Calculated properties

compound & space group & functional & remark & Pt3NiSi4–Pt3CoSi4 mixing energy (Cmc21 endmembers as reference) [meV per atom] \\
\hline
Pt6CoNiSi8 & Cm & r²SCAN & doubtful: it includes the strain energy of another functional's geometry & 0.165 \\